{"formula": "rhombohedral ordered Ga0.5Al0.5Sb", "sg": "#160", "case": "neutral Al monovacancy (V_Al) (site 2 of 2), 32-atom cell, from the pure elements", "xc": "PET-OMat-S (machine-learned potential)", "ΔEf [eV]": 2.17}